First-principles data

* SiO2 in the amorphous state, one Kr atom, at one cell's bottleneck, in a ring of 7 Si and 7 O atoms, centred 2.11 Å from the nearest atom of the undisturbed glass, closest contact Kr to O 2.77 Å: PBE0-D3(BJ) on r2SCAN+rVV10 geometries (remark: not checked against measurements; a learned potential made the glass) gas permeation barrier, taken as the maximum insertion energy along the easiest path through the glass with respect to the free gas 1.52 eV, activation energy for diffusion, from the most stable site to the top of the easiest path through the glass 1.74 eV
* Si27C18O45H54 model of organosilicate glass (SiCOH) with a methyl-to-silicon ratio of 2:3, one CO molecule, at one cell's bottleneck, centred 1.86 Å from the nearest atom of the undisturbed glass, closest contact O to H 2.24 Å: r2SCAN on r2SCAN+rVV10 geometries (remark: not checked against measurements; the glass is a bond-switching model) gas permeation barrier, taken as the maximum insertion energy along the easiest path through the glass with respect to the free gas 0.69 eV, activation energy for diffusion, from the most stable site to the top of the easiest path through the glass 0.68 eV